Computed values

BCl3 adsorbate on θ-TaN(0001) with 100% NH occupancy of the next N layer sites, coverage 1.12 per nm², intact | r2SCAN+rVV10 (remark: an idealized termination; a bond of the surface opens) | shortest adsorbate–surface B–N distance 1.49 angstrom | d_min(H···Cl) for N-H···Cl hydrogen bonds donated by the surface 1.99 angstrom | largest B-Cl bond length change, adsorbed minus free molecule 0.235 angstrom